{"compound": "Cu", "space_group": "Fm-3m", "system": "W-P pair (W on Cu's site and P on Cu's site), 108-site supercell", "method": "RPBE on rescaled r2SCAN geometries", "remark": "not checked against measurements; only an order of magnitude, with no vibrational entropy", "equilibrium log₁₀[c_pair/(c_1 c_2)] in dilute solution at 100 °C (c_1 and c_2 for unpaired atoms, all concentrations per host atom)": 6.6, "equilibrium log₁₀[c_pair/(c_1 c_2)] in dilute solution at 400 °C (c_1 and c_2 for unpaired atoms, all concentrations per host atom)": 4.2}
{"compound": "Al", "space_group": "Fm-3m", "system": "Ru-H pair (Ru on Al's site and interstitial H), 108-site supercell", "method": "DFT-r2SCAN", "remark": "not checked against measurements; only an order of magnitude, with no vibrational entropy", "equilibrium log₁₀[c_pair/(c_1 c_2)] in dilute solution at 100 °C (c_1 and c_2 for unpaired atoms, all concentrations per host atom)": 2.2, "equilibrium log₁₀[c_pair/(c_1 c_2)] in dilute solution at 400 °C (c_1 and c_2 for unpaired atoms, all concentrations per host atom)": 1.7}
{"compound": "iridium", "space_group": "Fm-3m", "system": "interstitial C paired with interstitial N, periodic simulation cell of 108 sites", "method": "RPBE on rescaled r2SCAN geometries", "remark": "not checked against measurements; may not be converged with the cell's size; only an order of magnitude, with no vibrational entropy", "equilibrium log₁₀[c_pair/(c_1 c_2)] in dilute solution at 100 °C (c_1 and c_2 for unpaired atoms, all concentrations per host atom)": 1.7, "equilibrium log₁₀[c_pair/(c_1 c_2)] in dilute solution at 400 °C (c_1 and c_2 for unpaired atoms, all concentrations per host atom)": 1.4}